Calculated properties

Within r2SCAN+U, Ba3CuTi2O8 (C2/m, No. 12) is found to have an energy of formation of -2.92 eV/atom.
Sr2ZrNbO6 (Fm-3m, No. 225) was studied in r²SCAN, where its energy of formation equals -3.29 eV/atom.
Within r²SCAN, SrCaAgAu (Amm2, No. 38) is found to have an energy of formation of -0.56 eV/atom.
Ti3V2Si3 (P63/mcm, No. 193) was studied in r²SCAN, where its energy of formation equals -0.80 eV/atom.
Sm2Zn17 (P63/mmc, No. 194) was studied in r²SCAN, where its energy of formation equals -0.30 eV/atom.
AuTeO4 (C2/m) was studied in r²SCAN, where its energy of formation equals -0.60 eV/atom.
Within r2SCAN+rVV10, Cs2TaI4Cl2 (C2/m, No. 12) is found to have an energy of formation of -1.42 eV/atom.
Within r2SCAN+rVV10, C6H15F4NS (P-1, No. 2) is found to have an energy of formation of -0.48 eV/atom.
Mg8RhGe2 (C2/m, No. 12) was studied in r²SCAN, where its energy of formation equals -0.24 eV/atom.
Within r2SCAN+rVV10, PrHBr2 (R3m, No. 160) is found to have an energy of formation of -1.76 eV/atom.
Cd5(PO4)3Cl (P63/m, No. 176) was studied in r²SCAN, where its energy of formation equals -2.01 eV/atom.
CaAg2Au2 (I4/mmm, No. 139) was studied in r²SCAN, where its energy of formation equals -0.40 eV/atom.
Sc4Ru2Zn (R-3m) was studied in r²SCAN, where its energy of formation equals -0.43 eV/atom.
Within r2SCAN+rVV10, CaLa2YAs4 (P2/m) is found to have an energy of formation of -1.61 eV/atom.
Ba3Au3Sn8 (C2/m, No. 12) was studied in r²SCAN, where its energy of formation equals -0.50 eV/atom.
BaGe2 (P-3m1, No. 164) was studied in r²SCAN, where its energy of formation equals -0.61 eV/atom.
GaMo4Se4S4 (F-43m, No. 216) was studied in r²SCAN, where its energy of formation equals -0.84 eV/atom.
NaSrTiF6 (P212121, No. 19) was studied in r2SCAN+U, where its energy of formation equals -3.74 eV/atom.
Within r²SCAN, Ta3Ru2 (P4/mmm, No. 123) is found to have an energy of formation of -0.32 eV/atom.
Within r²SCAN, Zr2Fe2Co2GaAl (P-4m2, No. 115) is found to have an energy of formation of -0.29 eV/atom.
Pd3CrSe4 (P-43m) was studied in r²SCAN, where its energy of formation equals -0.30 eV/atom.
Within r²SCAN, ScAg7 (Fm-3m, No. 225) is found to have an energy of formation of -0.01 eV/atom.
Within r2SCAN+rVV10, C6H6Br3N (P21/m) is found to have an energy of formation of -0.11 eV/atom.
Within r²SCAN, YMgCo2Ge2 (P-3m1, No. 164) is found to have an energy of formation of -0.42 eV/atom.